r2SCAN meta-GGA run on a regular Ga-O bond near the interface of SiO2 on the polar faces of GaN, 0.0 Å into the GaN from interface 1, the Ga face, (0001), of GaN against SiO2, total charge 0, reaction: among the atoms of Ga-O + HF, a step that breaks Ga-O, Ga-F and O-H and forms Ga-F, Ga-O and O-H (remark: one path at one site in one model; a more direct path may be much lower; may include a change elsewhere in the stack; not checked against measurements) finished: transition-state energy, ETS, with the bare neutral site and HF in the gas phase as the energy zero = -0.64 eV